1. Cd3F2Cl4 in I4/mmm, tetragonal: optB88-vdW volume per atom 27.9 Å³ per atom
2. AuCuAl4 in Cmme, orthorhombic: GGA-PBE volume per atom 16.5 Å³ per atom
3. TiGe3As4O2 in P1: MACE-MPA-0 (machine-learned potential) volume per atom 23.5 Å³ per atom
4. Bi3SbO4Br4 in I4mm, tetragonal: SevenNet-l3i5+D3(BJ) (machine-learned potential) volume per atom 20.4 Å³ per atom